Calculated properties

β-Si3N4(0001) with 6.0 NH2 and 6.0 NH per nm², reaction N-H* + Si(nPr)Cl3 → N-Si(nPr)Cl2* + HCl (first ligand exchange), 1.50 nm² cell
functional: transition-state theory on HSE06-D3(BJ)//r²SCAN+rVV10
remark: r2SCAN+rVV10 missed its lab check on barriers
log10 k (s⁻¹) for barrier crossing from the adsorbed state, 300 °C: 7.3
log10 k (s⁻¹) for barrier crossing from the adsorbed state, 400 °C: 8.0

Si(100)-(2×1), with one NH2 and one H on each dimer, and every NH2 on the same side of the row, etch step (*Si)2(*SiH)Si(NH2) + H2O(g) + H2O(g) → (*Si)(*SiH)Si(NH2)(OH) + *SiH + H2O(g) (H2O breaking the Si-Si back bond, with a second H2O as the proton's relay), 1.18 nm² cell
functional: transition-state theory on HSE06-D3(BJ)//r²SCAN+rVV10
remark: r2SCAN+rVV10 missed its lab check on barriers
log₁₀ of the surface reaction rate constant k (s⁻¹) from the adsorbed state at 25 °C: -18.6
log₁₀ of the surface reaction rate constant k (s⁻¹) from the adsorbed state at 250 °C: -5.8
log₁₀ of the surface reaction rate constant k (s⁻¹) from the adsorbed state at 600 °C: 1.0

otherwise clean Si(001)-2×1 with one Ge atom replacing the atom at the nearest equivalent top site not bonded to the site, reaction SiH2* → SiH* + H* (decomposition of an adsorbed fragment; the group's H moves to a surface Si atom that is bonded to its site) bridging neighbouring atoms of two dimers in one row (Si and Si), periodic surface cell, 2.36 nm²
functional: transition-state theory on rev-vdW-DF2//r²SCAN+rVV10
remark: r2SCAN+rVV10 missed its lab check on barriers; the reference surface relaxed to a lower form
lg(k/s⁻¹) at 400 °C: 8.0
lg(k/s⁻¹) at 600 °C: 9.2
lg(k/s⁻¹) at 800 °C: 9.9
lg(k/s⁻¹) at 1000 °C: 10.4

H-covered 4H-SiC(000-1), reaction H* + H* → H2(g) (recombinative desorption) at two neighbouring top atoms (C-H and C-H), 0.98 nm² cell
functional: transition-state theory on r²SCAN+rVV10
remark: this method missed its lab check on barriers; a spin crossing wasn't calculated
lg(k/s⁻¹) at 1100 °C: -1.5
lg(k/s⁻¹) at 1350 °C: 1.0
lg(k/s⁻¹) at 1600 °C: 2.8

Re(0001) with 1.0 Br per nm² on its terrace, etch step *ReBr2 + *Br → ReBr3(g) (the Re is an adatom, and takes Br from the terrace), 1.05 nm² cell
functional: transition-state theory on rev-vdW-DF2//r²SCAN+rVV10
remark: not checked against measurements; the products lie above the transition state
log10 of the rate constant (s⁻¹) from an intermediate at 25 °C: -9.4
log10 of the rate constant (s⁻¹) from an intermediate at 250 °C: 0.0
log10 of the rate constant (s⁻¹) from an intermediate at 600 °C: 5.0

hydroxylated beta-Ga2O3 (010) surface with 5.8 terminal and 5.8 bridging OH groups per square nanometre, reaction O-H* + Si2Cl6 → O-Si(SiCl3)Cl2* + HCl (first ligand exchange; SiCl3 = trichlorosilyl), periodic surface cell, 1.37 nm²
functional: transition-state theory on rev-vdW-DF2//r²SCAN+rVV10
remark: r2SCAN+rVV10 missed its lab check on barriers; a lower path may exist
log10 k (s⁻¹) for barrier crossing from the adsorbed state, 400 °C: 11.9

a-SiO2 with 4.1 OH/nm², etch step (*O)SiF3 + HF(g) + HF(g) → *OH + HF(g) + SiF4(g) (HF breaking the last Si-O back bond, with a second HF as the proton's relay; once the site has reacted with 1 HF), starting geometry around one Si atom: Si-F bonds of 1.56, 1.57 and 1.57 Å, Si-O bond of 1.59 Å, in a cell of 1.45 nm²
functional: transition-state theory on rev-vdW-DF2//r²SCAN+rVV10
remark: r2SCAN+rVV10 missed its lab check on barriers; one patch of a glass that a learned potential made; one site of one small amorphous model; the surface is metastable, as it has a lower form
log10 k (k in s⁻¹) at 25 °C, starting from the adsorbed state: -9.4
log10 k (k in s⁻¹) at 250 °C, starting from the adsorbed state: -0.3
log10 k (k in s⁻¹) at 600 °C, starting from the adsorbed state: 4.5

clean Si0.5Ge0.5(001)-(2×1) strained to Si (−2.0%), reaction P (adatom) + Si (top layer) → P (top layer) + Si (adatom) (an adatom's exchange into the top layer), periodic surface cell, 2.36 nm²
functional: transition-state theory on RPBE//r²SCAN+rVV10
remark: not checked against measurements; one random arrangement of the alloy
lg(k/s⁻¹) at 400 °C: 6.0
lg(k/s⁻¹) at 600 °C: 7.7
lg(k/s⁻¹) at 800 °C: 8.7
lg(k/s⁻¹) at 1000 °C: 9.4

otherwise clean In0.25Ga0.75N(10-10), reaction CH3* + H* → CH4(g) (recombinative desorption) at two bonded surface atoms (Ga-CH3 and N-H), 1.39 nm² cell
functional: transition-state theory on HSE06-D3(BJ)//r²SCAN+rVV10
remark: r2SCAN+rVV10 missed its lab check on barriers; one random arrangement of the alloy
lg(k/s⁻¹) at 700 °C: 1.1
lg(k/s⁻¹) at 900 °C: 3.1
lg(k/s⁻¹) at 1100 °C: 4.6

clean Si(001)-2×1, with its top layer of Ge, reaction Bi (adatom) + Ge (top layer) → Bi (top layer) + Ge (adatom) (an adatom's exchange into the top layer), 2.36 nm² cell
functional: transition-state theory on rev-vdW-DF2//r²SCAN+rVV10
remark: not checked against measurements
lg(k/s⁻¹) at 400 °C: 7.4
lg(k/s⁻¹) at 600 °C: 8.6
lg(k/s⁻¹) at 800 °C: 9.4
lg(k/s⁻¹) at 1000 °C: 9.9

F-covered Mo(110) (3.6 F atoms per nm² on the terrace), etch step *MoF2 + *F → MoF3(g) (the Mo is an adatom, and takes F from the terrace), 1.12 nm^2 surface supercell
functional: transition-state theory on RPBE//r²SCAN+rVV10
remark: not checked against measurements; the products lie above the transition state
log10[k(25 °C)/s⁻¹] for crossing the barrier: -1.0
log10[k(250 °C)/s⁻¹] for crossing the barrier: 5.0
log10[k(600 °C)/s⁻¹] for crossing the barrier: 8.2

hydroxylated α-Al2O3(0001) surface (15.3 bridging OH nm⁻²), reaction O-H* + HfBr4 → O-HfBr3* + HBr (first ligand exchange), periodic surface cell, 1.37 nm²
functional: transition-state theory on rev-vdW-DF2//r²SCAN+rVV10
remark: r2SCAN+rVV10 missed its lab check on barriers; a lower path may exist
log10 k (s⁻¹) for barrier crossing from the adsorbed state, 100 °C: -4.0
log10 k (s⁻¹) for barrier crossing from the adsorbed state, 200 °C: -0.3
log10 k (s⁻¹) for barrier crossing from the adsorbed state, 300 °C: 2.1
log10 k (s⁻¹) for barrier crossing from the adsorbed state, 400 °C: 3.8

Ge(110), with one H on each top Ge atom, etch step (*Ge)(*GeH)2GeH + H2O(g) + H2O(g) → (*Ge)(*GeH)GeH(OH) + *GeH2 + H2O(g) (H2O breaking the Ge-Ge chain bond, with a second H2O as the proton's relay), 1.36 nm² cell
functional: transition-state theory on HSE06-D3(BJ)//r²SCAN+rVV10 with a ωB97M-V cluster correction
remark: r2SCAN+rVV10 missed its lab check on barriers
log₁₀ of the surface reaction rate constant k (s⁻¹) from the adsorbed state at 25 °C: -26.6
log₁₀ of the surface reaction rate constant k (s⁻¹) from the adsorbed state at 250 °C: -11.6
log₁₀ of the surface reaction rate constant k (s⁻¹) from the adsorbed state at 600 °C: -3.7

Cl-covered Nb(110) (3.3 Cl atoms per nm² on the terrace), etch step *NbCl2 + *Cl → NbCl3(g) (the Nb is an adatom, and takes Cl from the terrace), 1.23 nm^2 surface supercell
functional: transition-state theory on r²SCAN+rVV10
remark: not checked against measurements; the products lie above the transition state
log10[k(25 °C)/s⁻¹] for crossing the barrier: 2.5
log10[k(250 °C)/s⁻¹] for crossing the barrier: 7.0
log10[k(600 °C)/s⁻¹] for crossing the barrier: 9.4

amorphous InGaZnO4 with 6.9 OH per nm², reaction O-H* + InCl3 → O-InCl2* + HCl (first ligand exchange), 1.16 nm² cell
functional: transition-state theory on HSE06-D3(BJ)//r²SCAN+rVV10
remark: r2SCAN+rVV10 missed its lab check on barriers; a lower path may exist; one patch of a glass that a learned potential made; the products lie above the transition state
log10 k for the surface reaction of the adsorbed reactant (k in s⁻¹, 100 °C): -3.0
log10 k for the surface reaction of the adsorbed reactant (k in s⁻¹, 200 °C): 0.4
log10 k for the surface reaction of the adsorbed reactant (k in s⁻¹, 300 °C): 2.7
log10 k for the surface reaction of the adsorbed reactant (k in s⁻¹, 400 °C): 4.3

unpassivated Ru(0001) surface, reaction OMe* → H2C=O* + H* (ligand's decomposition on a metal; following MeOH → OMe* + H), periodic surface cell, 1.01 nm²
functional: transition-state theory on RPBE//r²SCAN+rVV10
lg(k/s⁻¹) at 100 °C: 3.6
lg(k/s⁻¹) at 200 °C: 5.5
lg(k/s⁻¹) at 300 °C: 6.8
lg(k/s⁻¹) at 400 °C: 7.7

unpassivated Ir(111) surface, reaction Cl* + AlMe2* → AlMe2Cl (ligand's removal by a reducing agent's fragment; following AlMe2Cl → AlMe2* + Cl*; the grafted Al is bonded to three Ir of the surface), periodic surface cell, 1.02 nm²
functional: transition-state theory on r²SCAN+rVV10
remark: not checked against measurements; the products lie above the transition state
lg(k/s⁻¹) at 100 °C: 9.9
lg(k/s⁻¹) at 200 °C: 10.5
lg(k/s⁻¹) at 300 °C: 10.9
lg(k/s⁻¹) at 400 °C: 11.2

hydroxylated wurtzite ZnO(0001) with 5.6 bridging OH/nm², reaction O-H* + SnI4 → O-SnI3* + HI (first ligand exchange), periodic surface cell, 1.08 nm²
functional: transition-state theory on HSE06-D3(BJ)//r²SCAN+rVV10
remark: r2SCAN+rVV10 missed its lab check on barriers; the polar slab has an unscreened field
log10 of the rate constant in s⁻¹ from an intermediate at 100 °C: -20.5
log10 of the rate constant in s⁻¹ from an intermediate at 200 °C: -13.5
log10 of the rate constant in s⁻¹ from an intermediate at 300 °C: -9.0
log10 of the rate constant in s⁻¹ from an intermediate at 400 °C: -5.8

clean (11-20) surface of InN, reaction Zn (adatom) + In (top layer) → Zn (top layer) + In (adatom) (an adatom's exchange into the top layer), periodic surface cell, 1.40 nm²
functional: transition-state theory on HSE06-D3(BJ)//r²SCAN+rVV10
remark: not checked against measurements
lg(k/s⁻¹) at 400 °C: 2.7
lg(k/s⁻¹) at 550 °C: 4.5
lg(k/s⁻¹) at 700 °C: 5.7

hydroxylated rutile SnO2(110), with 4.7 terminal OH and 4.7 bridging OH per nm², reaction O-H* + O-InMe2* → (O)2InMe* + CH4 (later ligand exchange; following O-H* + InMe3 → O-InMe2* + CH4; the grafted In is bonded to one O and one OH of the surface), 1.29 nm² cell
functional: transition-state theory on r²SCAN+rVV10
remark: this method missed its lab check on barriers; sensitive to the slab's thickness
lg(k/s⁻¹) at 100 °C: -0.1
lg(k/s⁻¹) at 200 °C: 2.8
lg(k/s⁻¹) at 300 °C: 4.6
lg(k/s⁻¹) at 400 °C: 5.9

bare InP(110), reaction MoO2Cl2 → MoO2Cl* + Cl* (dissociative adsorption), 1.47 nm² cell
functional: transition-state theory on HSE06-D3(BJ)//r²SCAN+rVV10
remark: r2SCAN+rVV10 missed its lab check on barriers
log10 k (s⁻¹) for barrier crossing from the adsorbed state, 100 °C: 11.7
log10 k (s⁻¹) for barrier crossing from the adsorbed state, 200 °C: 11.8
log10 k (s⁻¹) for barrier crossing from the adsorbed state, 300 °C: 11.9
log10 k (s⁻¹) for barrier crossing from the adsorbed state, 400 °C: 12.0

clean Si(001)-2×1, strained by +3.0% in its plane, reaction Sn (second layer) + Si (top layer) → Sn (top layer) + Si (second layer) (direct exchange between the top two layers; the two bonded atoms swap places directly, with no adatom or vacancy to help), 2.51 nm² cell
functional: transition-state theory on r²SCAN+rVV10
remark: not checked against measurements
lg(k/s⁻¹) at 400 °C: 2.6
lg(k/s⁻¹) at 600 °C: 5.1
lg(k/s⁻¹) at 800 °C: 6.6
lg(k/s⁻¹) at 1000 °C: 7.7

H/GaN(0001), with the reaction site excluded from the H coverage, reaction C2H5* → H* + C2H4(g) (β-hydride elimination; the group's β H atom goes to a surface Ga atom that is two bonds from its site) at two neighbouring top atoms (Ga-C2H5 and Ga-H), θ(H) = 3/4, in-plane cell area 1.05 nm²
functional: transition-state theory on HSE06-D3(BJ)//r²SCAN+rVV10
remark: not checked against measurements; the products lie above the transition state
lg(k/s⁻¹) at 700 °C: 7.5
lg(k/s⁻¹) at 900 °C: 8.4
lg(k/s⁻¹) at 1100 °C: 9.1

otherwise H-covered AlN(0001)-2×2 with N adatoms, reaction NH2* + H* → NH3(g) (recombinative desorption) at an adatom and the nearest rest atom (N-H and Al-NH2), slab area 1.00 nm² per cell
functional: transition-state theory on r²SCAN+rVV10
remark: this method missed its lab check on barriers; the products lie above the transition state
log₁₀[k(1100 °C)/s⁻¹] for the barrier-crossing step: 5.1
log₁₀[k(1350 °C)/s⁻¹] for the barrier-crossing step: 6.3
log₁₀[k(1600 °C)/s⁻¹] for the barrier-crossing step: 7.1